First-principles data

DD-PBE0 on HSE06 geometries predicts that a N-on-B antisite defect in hexagonal BN (at the measured lattice, charge -1, spin 1/2, about Cs symmetry, nucleus: B with 3 N at 1.38 to 1.48 Å, 2.84 Å from the atom with the most spin, mean of 2 alike) (remark: a lower, rearranged state exists) has an isotropic ¹¹B hyperfine coupling a of -3.10 MHz, an axial ¹¹B hyperfine coupling b (A∥ = a + 2b) of -1.31 MHz, a quadrupole coupling eQVzz/h of ¹¹B of 3.62 MHz and a net spin on the atom (in its Voronoi cell) of 0.016 electrons.